crystal & space group & system & experiment & theory & remark & surface formation energy [J/m²] \\
\hline
L12 Cu$_3$Pd(111) & - & d$_{slab}$ = 6.4 Å & - & PBE & - & 1.3 \\
L11 CuPt(11$\bar{2}$0) & R$\bar{3}$m & d$_{slab}$ = 8.2 Å & - & EAM (force field) & - & 2.6 \\
Cd$_2$HgS$_2$Se(11$\bar{2}$0) & P3m1 & d$_{slab}$ = 8.5 Å & - & LDA & doubtful: it includes the strain energy of another functional's geometry & 0.4 \\
PtTe & P63/mmc & (10-10) surface, 7.3 Å film & - & PBE & doubtful: it includes the strain energy of another functional's geometry & 0.3 \\
InNaSe$_2$(11$\bar{2}$0) & R$\bar{3}$m & d$_{slab}$ = 5.9 Å & - & MACE-MPA-0 (machine-learned potential) & - & 0.4 \\
Al$_2$NP(11$\bar{2}$0) & P3m1 & d$_{slab}$ = 7.0 Å & - & PBE & - & 0.3 \\
Zr2Au & I4/mmm & (100) surface, 9.9 Å film & - & LDA & doubtful: it includes the strain energy of another functional's geometry & 2.1 \\
HfTiO4 & I41md & (110) surface, 7.1 Å film & - & SCAN & doubtful: it includes the strain energy of another functional's geometry & 1.3 \\
rhombohedral lanthanum gallate(11$\bar{2}$0) & - & d$_{slab}$ = 11.2 Å & - & revPBE+D3(BJ) & doubtful: it includes the strain energy of another functional's geometry & 1.5 \\
TaNiAl2 & I-4m2 & (100) surface, 7.5 Å film & - & LDA & - & 2.1 \\
Ga$_2$InScO$_6$(10$\bar{1}$0) & P$\bar{3}$m1 & d$_{slab}$ = 8.6 Å & - & PBE & doubtful: it includes the strain energy of another functional's geometry & 0.8 \\
B2 CoFe(110) & - & d$_{slab}$ = 12.1 Å & - & EAM (force field) & - & 1.8 \\
ordered W$_{0.2}$Mo$_{0.8}$(010) & Fmmm & d$_{slab}$ = 8.9 Å & - & PBEsol & - & 3.2 \\
silicon carbide (SiC) & C2/m & (100) slab, d$_{slab}$ = 10.0 Å & SiC (phase not stated): mean surface energy = 2.8 J/m² (ceramic) & PET-OMat-S (machine-learned potential) & - & 1.3 \\
MgCdSe2 & R3m & (11-20) surface, 8.6 Å film & - & PBEsol & doubtful: it includes the strain energy of another functional's geometry & 0.4 \\
GaIn$_2$AsSb$_2$(11$\bar{2}$0) & P3m1 & d$_{slab}$ = 6.7 Å & - & PET-MAD-S 1.6 (machine-learned potential) & - & 0.5 \\